Computed values

| Formula | Space group | Case | Functional | Remark | E_a(H2* dissociation, r2SCAN) [eV] | Dissociative adsorption barrier of gas-phase H2 (r2SCAN) [eV] | r2SCAN transition-state energy for H2 dissociation [eV] |
|---|---|---|---|---|---|---|---|
| AlYSi | Cmcm | (130) surface | r²SCAN | on (130), next to Si and Y | 0.61 | 0.385 | 0.39 |